Computed values

w-AlN, (Y_Al–Ca_Al) defect complex, charge +1, spin 1, about Cs symmetry, nucleus: N with 4 Al at 1.85 to 1.90 Å, 2.79 Å from the atom with the most spin, mean of 2 alike | r2SCAN on HSE06 geometries (remark: the sign means little, as η is near 1) | C_Q(¹⁴N): 0.16 MHz
α-GaN, (Mn_Ga–In_Ga) defect complex, charge -1, spin 5/2, about Cs symmetry, nucleus: N with 2 Ga at 1.88 to 1.89 Å, 1 Mn at 2.06 Å and 1 In at 2.08 Å, 2.06 Å from the atom with the most spin | r2SCAN on HSE06 geometries | C_Q(¹⁴N): -1.34 MHz | Voronoi atomic spin population ρ: 0.085 electrons
h-BN [P6₃/mmc, no. 194], (v_N–C_B) defect complex, at the measured lattice, charge +1, spin 1/2, about C2v symmetry, nucleus: N with 3 B at 1.42 to 1.45 Å, 4.03 Å from the atom with the most spin, mean of 2 alike | r2SCAN on HSE06 geometries | C_Q(¹⁴N): -0.42 MHz | Voronoi atomic spin population ρ: 0.021 electrons